Calculated properties

t-ZrO2 (101) slab in vacuum (P42/nmc, 5 cation layers), indexing cell: 3.6 × 3.6 × 5.2 Å, surface substitution: O → 2 F, count on each face: 1 per 45 Å² cell by r2SCAN on r2SCAN+rVV10 geometries (remark: not checked against measurements) => surface energy γ (mean of both faces, relative to the crystal and free HF and H2O at 0 K) 0.34 J/m², relative energy (references: monoclinic P21/c bulk, free HF and free H2O, 0 K) 176.3 meV per cation, energy of the parent bulk crystal relative to the bulk monoclinic (P21/c) phase 79.8 meV per cation, reaction energy ΔEr of the pristine film with HF, releasing H2O, per O replaced by 2 F (negative if favourable) -2.551 eV, magnitude of the vacuum-level offset between the two faces 0.00 eV
isolated slab with 8 metal-atom layers built from bulk P21/c HfO2 in the (011) orientation, each face losing 1 O per 37 Å² and gaining 2 F for every O lost by LDA on r2SCAN+rVV10 geometries (remark: not checked against measurements) => surface energy γ (mean of both faces, relative to the crystal and free HF and H2O at 0 K) 0.40 J/m², relative energy (references: monoclinic P21/c bulk, free HF and free H2O, 0 K) 114.8 meV per cation, reaction energy ΔEr of the pristine film with HF, releasing H2O, per O replaced by 2 F (negative if favourable) -3.345 eV, magnitude of the vacuum-level offset between the two faces 0.00 eV
substrate-free Hf0.5Zr0.5O2 film with a thickness of 4 cation layers, cut parallel to the (001) plane of the polar Pca21 crystal, spontaneous polarization along c, Hf/Zr/Hf/Zr plane sequence, 1 OH⁻/26 Å² added to the + face, 1 H⁺/26 Å² to the − face by PBEsol on r2SCAN+rVV10 geometries (remark: not checked against measurements) => surface energy γ (mean of both faces, relative to the crystal and free H2O at 0 K) 1.18 J/m², excess energy over the bulk monoclinic (P21/c) polymorph and free H2O molecules at 0 K 542.9 meV per cation, energy of the parent bulk crystal relative to the bulk monoclinic (P21/c) phase 55.8 meV per cation
a free-standing (100) film of 5 cation layers cut from brookite (Pbca) TiO2, indexed on a 9.2 × 5.4 × 5.1 Å cell, bare by PBEsol on r2SCAN+rVV10 geometries (remark: not checked against measurements) => surface energy γ (mean of both faces) 1.03 J/m², magnitude of the vacuum-level offset between the two faces 0.16 eV
tungsten disilicide (WSi2), (2 1 -1) free surface, C11b structure, unreconstructed, vicinal to (110), lowest-energy edge termination in PBEsol at midway chemical potentials, whose least coordinated atom is Si with 5 neighbours, stoichiometric by r2SCAN+rVV10 on rescaled PBEsol geometries (remark: not checked against measurements) => surface energy γ 2.75 J/m²
cobalt (Co) [No. 194], (01-14) surface plane, unreconstructed (0001) vicinal by LDA on rescaled PBEsol geometries (remark: not checked against measurements) => surface energy γ 3.22 J/m² [measured: Co (phase not stated): mean surface energy 1.95 J/m² (at melting point)]
scandium monosilicide (ScSi) [No. 63], (010) surface plane, outer planes as cut: Sc/Sc/Si/Si at depths of 0.0/2.2/2.8/4.4 Å, axes: 4.0 × 9.9 × 3.7 Å by rev-vdW-DF2 (remark: not checked against measurements) => surface energy γ (at mid-range chemical potentials) 2.87 J/m², surface energy γ (Si-poor limit) 2.26 J/m², surface energy γ (Si-rich limit) 3.47 J/m²
freestanding (100)-oriented cubic fluorite CeO2 (Fm-3m) film 2 cation layers thick, adsorbate-free by LDA on r2SCAN+rVV10 geometries (remark: not checked against measurements; it may have no barrier to the lower form; only metastable) => surface energy γ (mean of both faces) 1.93 J/m², energy relative to the bulk cubic (fluorite, Fm-3m) phase 1776.5 meV per cation, magnitude of the vacuum-level offset between the two faces 0.03 eV
freestanding (110)-oriented rutile GeO2 (P42/mnm) film 4 cation layers thick, (2×1) surface cell, 2 × (O → NH) substitution per face per 36 Å² by r2SCAN on r2SCAN+rVV10 geometries (remark: not checked against measurements) => surface energy γ (mean of both faces, relative to the crystal and free NH3 and H2O at 0 K) 1.32 J/m², energy relative to the bulk rutile (P42/mnm) phase and free NH3 and H2O at 0 K 370.0 meV per cation, energy of reaction of the bare film with NH3 to release H2O, per O replaced by NH (exothermic if negative) 0.187 eV
a free-standing (001) film of 6 cation layers cut from θ (C2/m) Al2O3, indexed on a 11.8 × 2.9 × 5.6 Å cell, 2×1 cell, with 1 NH3 taken up on each face per 34 Å² cell by r2SCAN+rVV10 (remark: not checked against measurements) => surface energy γ (mean of both faces, relative to the crystal and free NH3 at 0 K) 1.35 J/m², excess energy over the bulk corundum-type α phase (space group R-3c) and isolated NH3 at 0 K 316.7 meV per cation, energy of the crystal that it was cut from relative to the bulk α (corundum, R-3c) phase 76.9 meV per cation, adsorption energy per NH3 relative to the bare film (negative if favorable) -2.940 eV
platinum silicide (PtSi) [No. 62], (111) surface plane, outer planes as cut: Pt/Si/Pt/Si2 at depths of 0.0/0.8/1.1/1.2 Å, axes: 5.7 × 3.6 × 6.0 Å by r2SCAN+rVV10//rev-vdW-DF2 (remark: not checked against measurements) => surface energy γ 1.62 J/m²
tantalum trialuminide (Al3Ta) [No. 139], (101) surface plane, outer planes as cut: Al/Al/Ta/Al at depths of 0.0/0.9/1.8/2.6 Å, axes: 3.8 × 3.8 × 8.6 Å by RPBE//rev-vdW-DF2 (remark: not checked against measurements) => surface energy γ (at mid-range chemical potentials) 1.73 J/m²